According to HSE06, K3AlP2 (P-1) has a calculated band gap of 1.41 eV. According to r2SCAN + SOC, RhGeS (P21) has a valence spin splitting of 70 meV, a conduction spin splitting of 0.00 meV and a conduction spin splitting coefficient α of 0.12 eV Å. According to r2SCAN + SOC, Cs2PdC2O6 (C2/m) has a valence spin splitting of 0.00 meV, a valence spin splitting coefficient α of 0.00 eV Å, a conduction spin splitting of 0.00 meV and a conduction spin splitting coefficient α of 0.00 eV Å. At the r2SCAN level, AlAu5Ag (P4/mmm) shows a plasma frequency of 7.26 eV, a rms Fermi velocity of 11.6 ×10⁵ m/s, a resistivity times mean free path of 11.3 ×10⁻¹⁶ Ω m², a lowest plasma frequency of 7.23 eV, a highest plasma frequency of 7.30 eV and a resistivity times mean free path along best axis of 11.3 ×10⁻¹⁶ Ω m². At the r2SCAN+U level, Mo16YO44 (P1) shows a calculated band gap of 0.90 eV. According to r2SCAN shifted to the HSE06 gap, RbTlC2O6 (C2/c) has an onset of direct absorption at 1 per μm of 3.84 eV, a calculated onset above band gap of 0.53 eV, an onset of direct absorption at 10 per μm of 4.00 eV, a direct absorption at 589 nm of 0.00 per μm and an efficiency of an ideal solar cell 0.5 μm thick by direct absorption of 0.2 %. At the r2SCAN level, Al3Ru4Mn (P4/mmm) shows a magnetic moment of 0.00 μB/atom. According to r2SCAN+rVV10, PuOCl2 (Immm) has a volume of 23.5 Å³/atom. According to r2SCAN, Rh3Sr2Sb2 (C2/m) has a mean interband ε2 from 800 to 2500 nm of 24. At the r2SCAN level, AlMgF5 (Immm) shows a bulk modulus of 110 GPa. At the r2SCAN+rVV10 level, Ba2AgAuP2 (P-6m2) shows a states at the Fermi level per eV per atom of its element (Ba 5d) of 0.013, a states at the Fermi level per eV per atom of its element (Ag 4d) of 0.005, a states at the Fermi level per eV per atom of its element (Au 5d) of 0.010 and a states at the Fermi level per eV per atom of its element (P 3p) of 0.025. According to r2SCAN, ZnIr2HfLa (I-4m2) has a resistivity times mean free path along worst axis of 18.7 ×10⁻¹⁶ Ω m².